alpha-ammonium dinitramide ((NH4)(N3O4)): theory against experiment

Density. Calculations give 1.94 g/cm³ with r2SCAN+rVV10. In the lab it is 1.82 g/cm³ (solid), 1.812 g/cm³ (solid, theoretical maximum density), 1.81 g/cm³ (solid, 298 K) and 1.8 g/cm³ (solid).

Formation energy. Calculations give -0.299 eV/atom with r2SCAN+rVV10. Experiment gives -149.89 kJ/mol, or -0.12946 eV/atom (formation enthalpy, solid).